DFT results

bare Pt(111) surface, reaction Hf(NEtMe)4 → Hf(NEtMe)3* + NEtMe* (Hf(NEtMe)4 = tetrakis(ethylmethylamido)hafnium), A = 1.07 nm² per cell; r2SCAN+rVV10 (remark: not checked against measurements; its electronic state is in doubt); energy change of reaction from isolated reactants to adsorbed products -4.09 eV
complex of MoO(CH3)F3 with Al(CH3)2F formed when MoOF4 and Al(CH3)3 exchange ligands in the gas phase, calculated as a singlet; PBE0-D3(BJ)//ωB97X-D3(BJ) (ωB97X-V for some structures) (remark: not checked against measurements); 298 K enthalpy referenced to the isolated reactants -176.1 kJ mol⁻¹
amorphous 1:2:1 indium-gallium-zinc oxide, In atom (with a share of the trapped electrons; neighbours O at 2.09, 2.10, 2.17 and 2.62 Å; nearest metal In at 2.73 Å; 3.89 Å from the defect) at an O vacancy holding one H (charge -1; as H on metal; the missing O was bonded to 1 Ga and 3 Zn; nearest metals Zn at 1.7 Å, Zn at 1.8 Å, Zn at 2.3 Å, Ga at 2.8 Å and In at 3.5 Å); HSE06 ΔSCF on r2SCAN geometries (remark: not checked against measurements; a learned potential made the glass; metals trap two of the electrons, and in HSE06 such forms are almost never as stable as charge +1; without the cell's charged background, about 0.2 eV higher per unit of positive charge); In 3d core-level binding energy shift relative to the In average in the defect-free film -0.49 eV
gas-phase reaction SbMeCl2 → SbCl2 + Me; a collision-limit estimate on CCSD(T)//PBE0-D3(BJ) (remark: not checked against measurements); log10 of the upper-bound first-order rate constant (s⁻¹) in the high-pressure limit at 200 °C -9.4; log10 of the upper-bound first-order rate constant (s⁻¹) in the high-pressure limit at 300 °C -4.6; log10 of the upper-bound first-order rate constant (s⁻¹) in the high-pressure limit at 400 °C -1.3
gas-phase reaction TeH(SiH3) → Te + SiH4; ωB97M(2)//PBE0-D3(BJ) (remark: not checked against measurements; spin-orbit coupling is treated only roughly); ΔH_rxn at 298 K 155.6 kJ mol⁻¹
reaction Ti(cyclo[CCHCHCHCH])Cl3* → TiCl3* + cyclo[CCHCHCHCH]* on Si-terminated C54-TiSi2(111); RPBE//rev-vdW-DF2 (remark: this method puts whole depositions too far uphill; the surface itself rearranges); reaction energy for separately adsorbed reactants and products 0.76 eV
BuSH adsorbed on hydroxylated monoclinic HfO2(-111), with 2.3 terminal OH and 2.3 bridging OH per nm², molecularly adsorbed at 0.76 per nm²; r2SCAN+rVV10; shortest bond from adsorbate S to surface Hf 2.85 angstrom; shortest donor-H-to-acceptor distance in S-H···O hydrogen bonds from the adsorbate 1.87 angstrom; largest change in d(S–H) from the free to the adsorbed molecule 0.024 angstrom
Ti2AlN (space group P63/mmc), Mo on Al's site; PBEsol on r2SCAN geometries (remark: not checked against measurements); solution energy of Mo relative to bulk Mo and bulk Al 1.44 eV
AlN (wurtzite), B content 8.33% and La content 8.33% of cation sites, zero pressure, one Al40B4La4N48 SQS; DFT (LDA) (remark: not checked against measurements); cell parameter a 3.145 angstrom; lattice parameter c 4.946 angstrom
AuCd-type MoPt; DFT-PBEsol (remark: not checked against measurements); (ρ₀λ)_a, constant mean free path 7.90 ×10⁻¹⁶ Ω m²; b-axis ρ₀λ figure of merit in the constant-mean-free-path approximation 7.39 ×10⁻¹⁶ Ω m²; product of bulk resistivity and electron mean free path for current along c, with constant mean free path 15.7 ×10⁻¹⁶ Ω m²; orientation-averaged ρ₀λ figure of merit in the constant-mean-free-path approximation 9.21 ×10⁻¹⁶ Ω m²
gas-phase dissociative electron attachment e⁻ + MoCp2(OH)2 → MoCp(OH)2 + Cp⁻; r2SCAN-D4//ωB97X-D3(BJ) (remark: not checked against measurements; a ground state's spin is unsure); thermochemical onset at 0 K 0.72 eV
MnP-type palladium monosilicide (space group Pnma), single-crystalline, specularity parameter p = 0, average over crystal orientations; RPBE + a Boltzmann size-effect model (remark: not checked against measurements; its bulk resistivity comes from a calculation that missed its lab check); film resistivity ρ at t = 5 nm, T = 295 K 31.5 micro-ohm cm; film resistivity ρ at t = 10 nm, T = 295 K 24.5 micro-ohm cm; film resistivity ρ at t = 20 nm, T = 295 K 20.8 micro-ohm cm; film resistivity ρ at t = 50 nm, T = 295 K 18.6 micro-ohm cm
H2O adsorbed on bare monoclinic ZrO2(-111), coverage 0.75 per nm², reacted: split into OH (on Zr) and H (on O), 1 O-H bond opened; RPBE-D3//r2SCAN+rVV10 (remark: other products may be lower); energy change on reactive adsorption of the gas-phase molecule (negative if exothermic) -1.17 eV
the aqueous cleavage of the Si-O bond of Si(OH)3-OAl(OH)2(H2O) (a cluster model of a silicate of Al) by F⁻, 3 further explicit waters, etchant at 1 mol/L, associative path; LC-ωPBE-D3(BJ)/SMD//B3LYP-D4 (remark: this method missed its lab check; includes the metal's uptake of water; the metal may hold too few waters; forms with a further bridge, which can be much lower, were left out); free energy of the pre-reaction complex with respect to the isolated reactants at 25 °C -12.6 kJ mol⁻¹; ΔG_TS1 relative to the sum of the isolated reactants (Si–F bond making, T = 25 °C) 56.6 kJ mol⁻¹; ΔG of the adduct intermediate with respect to the separate reactants at 25 °C 14.3 kJ mol⁻¹; relative free energy of TS2 at 25 °C (Si-O cleavage, separated reactants taken as zero) 23.6 kJ mol⁻¹; Gibbs free energy change from the separated reactants to the product complex at 25 °C -1.6 kJ mol⁻¹
InGaZnO4 with an amorphous structure, Zn atom (neighbours O at 2.02, 2.04, 2.06, 2.18 and 2.19 Å; nearest metal In at 3.01 Å; 2.25 Å from the defect) at interstitial H (charge +1; as a hydroxyl; nearest metals Zn at 2.2 Å, In at 2.6 Å, Ga at 2.7 Å, In at 2.8 Å and Ga at 2.9 Å); DFT-r2SCAN (remark: not checked against measurements; a learned potential made the glass; without the cell's charged background, about 0.2 eV higher per unit of positive charge; with the core hole its sign may differ); Zn 1s BE shift (initial state only) vs. mean Zn BE of the defect-free film 0.38 eV; Zn 1s binding energy shift in the initial-state approximation, relative to the same atom without the defect 0.25 eV
amorphous SiO2 with 4.1 OH per nm², reaction [C2H3O2]* + Ta(NMe2)5 → NMe2* + [C2H3O2]Ta(NMe2)4 (Ta(NMe2)5 = pentakis(dimethylamido)tantalum) at a full inhibitor layer of acetic acid (bound by AcOH + OH* → C2H3O2* + H2O; 3.4 per nm²), 1.45 nm² cell; rev-vdW-DF2//r2SCAN+rVV10 (remark: not checked against measurements; from a constrained structure, not a true saddle; one patch of a glass that a learned potential made; the slab has a lower form); TS energy relative to separated reactants 1.65 eV; activation energy from the adsorbed state 2.24 eV
tetragonal P42/nmc ZrO2 with B substituting 12.5% of the cation sites and charge-compensating vacancies on 3.12% of the O sites, zero pressure, one Zr28B4O62 SQS; DFT (LDA) (remark: the same calculation in r2SCAN+rVV10 missed its lab check; the polar phase is strongly distorted; the tetragonal cell is distorted, and is tetragonal only on average); energy relative to the polar orthorhombic Pca2_1 phase 30.2 meV per formula unit
gallium monoarsenide (space group F-43m), Zn interstitial at the Ga-core 90° Shockley partial dislocation, Burgers vector 1/6⟨112⟩, line along ⟨110⟩, glide plane (111), core structure: glide set, with the double-period reconstruction, one defect per 16.0 Å of line; HSE06 on r2SCAN geometries (remark: the same calculation in r2SCAN missed its lab check in Si); defect–dislocation binding energy for q = 0, positive for attraction 1.38 eV
diamond cubic Si (space group Fd-3m), Zn on Si's site next to interstitial Fe, charge -1, spin 3/2, about C3v symmetry, nucleus: Si with 4 Si at 2.34 to 2.37 Å, 4.44 Å from the atom with the most spin, mean of 6 alike; r2SCAN on HSE06 geometries; Voronoi atomic spin population ρ 0.009 electrons
near-interface V_N in a SiO2/Si3N4 stack, 4.6 Å from interface 1 in a-Si3N4, coordinated by 3 Si; DFT-HSE06 (remark: one site in one model; the glass itself may hold the carrier; not converged with the cell's size; this method missed its lab check); +2/+1 trap level above the valence band edge of amorphous Si3N4 0.27 eV; separation between the amorphous Si3N4 conduction-band edge and the +2/+1 trap level, E_C − E_t 4.17 eV; +2/+1 trap level above the valence band edge of amorphous SiO2 2.68 eV; separation between the amorphous SiO2 conduction-band edge and the +2/+1 trap level, E_C − E_t 4.79 eV; -2/-3 trap level above the valence band edge of amorphous Si3N4 4.20 eV; separation between the amorphous Si3N4 conduction-band edge and the -2/-3 trap level, E_C − E_t 0.25 eV
Pt2Mo-type Ni2V; LAK (remark: not checked against measurements); (ρ₀λ)_a, constant mean free path 4.18 ×10⁻¹⁶ Ω m²; b-axis ρ₀λ figure of merit in the constant-mean-free-path approximation 6.96 ×10⁻¹⁶ Ω m²; product of bulk resistivity and electron mean free path for current along c, with constant mean free path 20.8 ×10⁻¹⁶ Ω m²; orientation-averaged ρ₀λ figure of merit in the constant-mean-free-path approximation 6.96 ×10⁻¹⁶ Ω m²
interstitial O2 molecule in 2:1:2 amorphous In-Ga-Zn oxide (ratio In:Ga:Zn), site: beside a void, form at q = 0: triplet O2, metal bonds: none on the first O, Zn at 2.44 Å on the second O; HISS (remark: a learned potential made the glass; not checked against measurements, and a related check on crystals missed; one site in one model; includes a lasting rearrangement of the glass); (−2/0) defect level below the bottom of the conduction band 0.94 eV; (−1/0) defect level below the bottom of the conduction band 1.21 eV; (−2/−1) defect level below the bottom of the conduction band 0.67 eV
BPSG oxide with atomic ratios B/Si = 3/14 and P/Si = 2/14 (simulation cell Si28B6P4O75), reaction B-O + H2 → B-H + H-O of one molecule with one B-O bond, at one 1.37 Å bond of the attacked BO3 unit, selected for low transition-state energy, the leaving O bridging 1 B and 1 Si at an angle of 129°; transition-state theory on r2SCAN+rVV10 (remark: not checked against measurements; the glass is a bond-switching model; may be several orders of magnitude too high; the highest of 2 saddles; no tunnelling or back reaction); base-10 logarithm of the unimolecular rate constant in s⁻¹ for reaction of the pre-reactive complex at 25 °C -10.3; log10(r/s⁻¹) for the per-bond rate r at 25 °C and an equilibrium gas pressure of 1 bar -24.2
gaseous MoCl4(PMe3)⁻, quartet, anion of: tetrachloro(trimethylphosphine)molybdenum; PBE0-D3(BJ)//ωB97X-D3(BJ) (remark: the doublet is spin-contaminated, so the true gap may differ much); electronic spin-state splitting E_doublet − E_quartet 0.52 eV